clean Ru(0001) vs. amorphous SiO₂ with 4.1 OH/nm², initial uptake of MoCl5 after the inhibitor aniline (100 Pa; a layer with a one-molecule gap in each cell wherever it stays), P_prec = 10 Pa / transition-state theory on rev-vdW-DF2//r²SCAN+rVV10 (no better than guessing on published processes) (remark: this method missed its lab check on sticking probabilities; first steps on ideal surfaces, not a film's selectivity; one patch of a glass that a learned potential made; the slab has a lower form; this approach missed its lab check on selectivity; uptake on Ru(0001) may be too high; uptake on SiO2 may be too low) / log10(R_Ru(0001)/R_SiO₂) for uptake at 250 °C: 2.0 / log10(R_Ru(0001)/R_SiO₂) for uptake at 400 °C: 2.5 / log10(R_Ru(0001)/R_SiO₂) for uptake at 550 °C: 2.8